DFT results

compound & system & theory & remark & result \\
\hline
product complex of the gas-phase ligand exchange Ir(CH2CHCHCH2)Cp + Al(CH3)3 → Ir(CH2CHCHCH2)(CH3) + Al(CH3)2Cp & spin-zero state & ωB97X-D3(BJ) & - & r(Ir–C) of the scissile bond 2.30 Å; Ir-C MBO (bond broken on reaction) 0.86; r(Al–C) of the scissile bond 2.75 Å; Al-C MBO (bond broken on reaction) 0.16; Ir-C bond distance (bond that forms during the reaction) 2.09 Å; Mayer bond order for the iridium–carbon bond established in the course of the reaction 0.91 \\
AlCpCl2 adsorbed on Al-terminated NiAl(100) & - & rev-vdW-DF2 & an adsorbate's ring lies on the surface, and has nearly left its metal; some starts fell apart, so it may be short-lived & change in zero-point energy upon adsorption -0.09 eV; net Bader charge of the adsorbate -2.92 e; change in work function due to adsorption of one adsorbate per 1.0 nm² 0.85 eV; highest unscaled harmonic adsorbate frequency ω$_{max}$ 2951 1/cm \\